DFT results

compound & symmetry & method & remark & result \\
\hline
wolframite-type MnMoO4 & P2/c & r2SCAN+U & - & mean spins with what they induce (Mn) 5 μB \\
TlMnTc$_{2}$O$_{8}$ & C2/m & DFT-r2SCAN & - & mean spins with what they induce (Mn) 3.99 μB \\
RbCoTiS$_{3}$ & P2$_{1}$/m & DFT-r2SCAN & With all its spins parallel, the crystal lies 25 meV per spin above this order in r2SCAN, which is far less than in the model. So its spins don't follow the model, and none of these values can be relied on & mean spins with what they induce (Co) 1.71 μB \\
Fe(H$_{3}$PO$_{4}$)$_{2}$(H$_{2}$PO$_{4}$)$_{2}$ & P$\bar{1}$ & r2SCAN+U+rVV10 & - & mean spins with what they induce (Fe) 4 μB \\
In$_{2}$NbCl$_{6}$ & P2$_{1}$/c & r2SCAN+rVV10 & - & mean spins with what they induce (Nb) 1 μB \\
BaMn$_{2}$F$_{6}$ & P$\bar{3}$1m & r2SCAN+U & - & mean spins with what they induce (Mn) 5 μB \\
Ti$_{3}$In & Pm$\bar{3}$m & DFT-r2SCAN & - & mean spins with what they induce (Ti) 1.54 μB \\
Co$_{2}$MoAl & P4/mmm & DFT-r2SCAN & With all its spins parallel, the crystal lies 69 meV per spin above this order in r2SCAN, which is far less than in the model. So its spins don't follow the model, and none of these values can be relied on & mean spins with what they induce (Co) 0.99 μB \\
Cs$_{2}$Cd$_{3}$ScF$_{12}$ & R$\bar{3}$m & DFT-r2SCAN & - & mean spins with what they induce (Cd) 0.10 μB \\
Tl$_{3}$CdMn$_{2}$F$_{9}$ & P$\bar{3}$m1 & r2SCAN+U & - & mean spins with what they induce (Mn) 5 μB \\
KCo(HCO$_{2}$)$_{3}$ & P6$_{3}$22 & r2SCAN+U & - & mean spins with what they induce (Co) 3 μB \\
Mg2CrV3S8 & R-3m & DFT-r2SCAN & - & mean spins with what they induce (Cr) 3 μB; mean spins with what they induce (V) 2 μB \\
K$_{2}$NaNiF$_{6}$ & I4/mmm & r2SCAN+U & - & mean spins with what they induce (Ni) 1 μB \\
TiAl & Pmma & DFT-r2SCAN & - & mean spins with what they induce (Ti) 0.86 μB \\
NdCrTeO$_{6}$ & P$\bar{3}$1c & r2SCAN+U & - & mean spins with what they induce (Cr) 3 μB \\
Sr3MgOs2O9 & P-3m1 & DFT-r2SCAN & - & mean spins with what they induce (Os) 2.41 μB \\